First-principles data

| Compound | Space group | Case | Functional | Remark | Result |
|---|---|---|---|---|---|
| MgS<sub>2</sub>Zn | No. 156 | - | SCAN+rVV10 | - | theoretical E<sub>gap</sub> 3.04 eV |
| Fe<sub>3</sub>Ta<sub>2</sub>Zr | No. 123 | - | r²SCAN | - | elastic stiffness c13 107.4 GPa; elastic stiffness c33 284.9 GPa; elastic stiffness c44 64.86 GPa; largest local spin magnetic moment μ<sub>spin</sub> 1.477 Bohr magnetons; Poisson's ratio (Voigt–Reuss–Hill average) 0.305; speed of sound (longitudinal, polycrystalline) 4.871 km s⁻¹ |
| Ba4Sn3Ge9 | Cm | +1.6% uniaxial strain along [001] | HSE | - | cell volume per atom 26.6 Å3/atom |
| BaO<sub>8</sub>Se<sub>2</sub>Sr | No. 164 | - | HSE | - | cell volume per atom 18.8 Å3/atom |
| Ir<sub>2</sub>RhTe<sub>8</sub> | No. 2 | - | r²SCAN | - | D(E) averaged from about 0.4 eV below to about 0.4 eV above E<sub>F</sub> 0.319 states/eV per atom |
| InPd<sub>5</sub>Sc<sub>4</sub> | No. 123 | - | GGA-PBEsol | - | elastic stiffness c33 164.4 GPa; elastic stiffness c44 48.11 GPa; Poisson's ratio (Voigt–Reuss–Hill average) 0.352; speed of sound (longitudinal, polycrystalline) 4.787 km s⁻¹; shear sound speed (polycrystalline) 2.284 km s⁻¹; elastic Debye temperature θ<sub>D</sub> 295.3 K |
| FeMn<sub>8</sub>MoTi<sub>10</sub> | No. 139 | - | GGA-PBEsol | - | Hill-averaged shear modulus G<sub>H</sub> 63.16 GPa; polycrystalline Young's modulus (Hill) 171.2 GPa; elastic stiffness c11 277.1 GPa; elastic stiffness c12 187.7 GPa; elastic stiffness c13 128.9 GPa; elastic stiffness c33 333.1 GPa |
| GeMnNi | No. 194 | - | SevenNet-l3i5 (machine-learned potential) | - | formation energy from the elements -0.27 eV atom⁻¹ |
| Nb<sub>4</sub>Rh<sub>5</sub>V | No. 123 | - | r²SCAN | - | unit cell dimension a 2.831 Å; unit cell dimension c 18.97 Å; calculated density 10.24 g/cm3; average nearest-neighbor distance 2.728 Å |
| Cr<sub>2</sub>GaInO<sub>8</sub> | No. 164 | - | MS-PBEl | doubtful | directionally averaged hole effective mass (harmonic mean) 3.200 m_e |
| Ba<sub>2</sub>HgNPt | No. 123 | - | r²SCAN+SOC | - | D(E) averaged from about 0.2 eV below to about 0.2 eV above E<sub>F</sub> 0.684 states/eV per atom |
| C<sub>6</sub>H<sub>8</sub>FNS<sub>2</sub> | No. 76 | - | SevenNet-0+D3(BJ) (machine-learned potential) | without LO-TO splitting | highest optical phonon frequency at Γ 3282 cm⁻¹ |